Calculated properties

MGGAC run on Ga2Se2Te [R-3m] finished: density of electronic states g(E) within roughly 0.2 eV on either side of the Fermi level = 0.218 states/eV per atom
DFT-HSE06 run on GaCuMg4 [I422] finished: density of electronic states g(E) within roughly 0.2 eV on either side of the Fermi level = 0.356 states/eV per atom
rSCAN run on PdCuSc2 [Fm-3m] finished: density of electronic states g(E) within roughly 0.2 eV on either side of the Fermi level = 0.669 states/eV per atom, avg. Fermi velocity vF = 5.473 10⁵ m/s
TM run on TiHf2Se3Te3 [P3m1], at 1.5 GPa finished: density of electronic states g(E) within roughly 0.2 eV on either side of the Fermi level = 0.280 states/eV per atom
r2SCAN+rVV10 run on Sn2S2SeTe [P3m1], on the lattice of Zr2S2SeTe finished: density of electronic states g(E) within roughly 0.2 eV on either side of the Fermi level = 0.193 states/eV per atom
WC+SOC run on In2ZnCd3 [P4/mmm] finished: density of electronic states g(E) within roughly 0.2 eV on either side of the Fermi level = 0.384 states/eV per atom
r2SCAN+SOC run on InPd7 [I4/mmm] finished: density of electronic states g(E) within roughly 0.2 eV on either side of the Fermi level = 1.158 states/eV per atom
DFT-PBEsol run on AgIr2In3 [P4/mmm], on the lattice of Cd3Ir2Ag finished: density of electronic states g(E) within roughly 0.2 eV on either side of the Fermi level = 0.530 states/eV per atom
GAM run on AlZn4 [Cmmm] (remark: doubtful: it relaxed to a cell whose proportions differ from the given one's by over 8%) finished: density of electronic states g(E) within roughly 0.2 eV on either side of the Fermi level = 0.265 states/eV per atom
DFT-PBEsol run on Ga2Au2Ba [I4/mmm] finished: density of electronic states g(E) within roughly 0.2 eV on either side of the Fermi level = 0.570 states/eV per atom
SCAN+rVV10 run on SnHf3 [Pm-3n], on the lattice of Nb3Sn finished: density of electronic states g(E) within roughly 0.2 eV on either side of the Fermi level = 0.997 states/eV per atom
r2SCAN+rVV10 run on Ni2LiP2 [I4/mmm], +4.5% biaxial strain in the (001) plane finished: density of electronic states g(E) within roughly 0.2 eV on either side of the Fermi level = 0.492 states/eV per atom
WC run on Mn5Si [Cmmm], at 8 GPa finished: density of electronic states g(E) within roughly 0.2 eV on either side of the Fermi level = 1.198 states/eV per atom, spin polarisation in the vicinity of the Fermi level = 36.77 %, maximum spin magnetic moment on a single atom = 1.966 μB
DFT-HSE06 run on InAgZr6 [Pm-3] finished: density of electronic states g(E) within roughly 0.2 eV on either side of the Fermi level = 0.792 states/eV per atom, Voigt–Reuss–Hill shear modulus = 57.21 GPa, VRH-averaged elastic modulus E = 144.1 GPa, elastic stiffness constant C11 = 201.4 GPa, elastic stiffness constant C12 = 49.31 GPa, elastic stiffness constant C44 = 47.22 GPa
WC run on B2 RuTi [Pm-3m], -4.5% uniaxial strain along [111], other dimensions held finished: density of electronic states g(E) within roughly 0.2 eV on either side of the Fermi level = 0.255 states/eV per atom, avg. Fermi velocity vF = 7.495 10⁵ m/s
rev-vdW-DF2 run on LaCoGe3 [I4mm] finished: density of electronic states g(E) within roughly 0.2 eV on either side of the Fermi level = 0.377 states/eV per atom
DFT-HSE06 run on GeSi6C [P3m1] finished: density of electronic states g(E) within roughly 0.2 eV on either side of the Fermi level = 0.026 states/eV per atom
DFT-r2SCAN run on CsCl-type CoSi [Pm-3m] finished: density of electronic states g(E) within roughly 0.2 eV on either side of the Fermi level = 0.473 states/eV per atom, avg. Fermi velocity vF = 2.729 10⁵ m/s, spin polarisation in the vicinity of the Fermi level = -63.83 %, maximum spin magnetic moment on a single atom = 0.970 μB
WC run on B1 ZrC finished: density of electronic states g(E) within roughly 0.2 eV on either side of the Fermi level = 0.155 states/eV per atom, avg. Fermi velocity vF = 5.587 10⁵ m/s
DFT-r2SCAN run on CoHf2 [P-3m1] (remark: doubtful) finished: density of electronic states g(E) within roughly 0.2 eV on either side of the Fermi level = 0.746 states/eV per atom
DFT-r2SCAN run on Sn9Si [R3m] finished: density of electronic states g(E) within roughly 0.2 eV on either side of the Fermi level = 0.041 states/eV per atom
optB86b-vdW+U run on SrBaCu2As2 [P-3m1] finished: density of electronic states g(E) within roughly 0.2 eV on either side of the Fermi level = 0.154 states/eV per atom
DFT-r2SCAN run on AlPt2V [Fm-3m] finished: density of electronic states g(E) within roughly 0.2 eV on either side of the Fermi level = 0.654 states/eV per atom, avg. Fermi velocity vF = 4.564 10⁵ m/s, spin polarisation in the vicinity of the Fermi level = 30.04 %, maximum spin magnetic moment on a single atom = 1.954 μB
r2SCAN+SOC run on Ba2Au3 [R-3m] finished: density of electronic states g(E) within roughly 0.2 eV on either side of the Fermi level = 0.537 states/eV per atom